Calculated properties

According to r²SCAN+U, Ni5In2Si6O20 in P-1 has a magnetization M of 0.00 μB per atom.
According to PET-OMat, by classical dynamics at 300 K, FeAl3O6 in R3, #146 (temperature: 1600) has a linear expansion coefficient α at room temperature from uMLIP molecular dynamics of 10.1 10⁻⁶/K.
At the r²SCAN+rVV10 level, Y(OH)Se·H2O in Pma2, #28 shows a calculated bandgap of 3.23 eV.
According to r²SCAN+rVV10, KPtPb2 in R-3m, #166 has an enthalpy of formation of -0.30 eV per atom.